Sr2CeWS6 [P4/mmm], at 8 GPa; PBEsol (remark: doubtful); magnetic moment: 0.00 Bohr magnetons per atom
O6 Pb2 Ta1 Ti1 [P4/mmm, no. 123], +0.8% strain applied along the [110] axis; SCAN (remark: doubtful); magnetic moment: 0.07 Bohr magnetons per atom